Crystal  Space group  Method  Remark  Highest-frequency Γ mode without LO–TO splitting [1/cm]
Pb5SnTe6  C2/m  HISS  without LO-TO splitting  110
Mo2ZnC  P-6m2  DFT-HSE06  without LO-TO splitting  656
Sc3RuAg2  P4/mmm  DFT-PBEsol  without LO-TO splitting  291
MgPd2In3  P6/mmm  DFT-PBEsol  without LO-TO splitting  244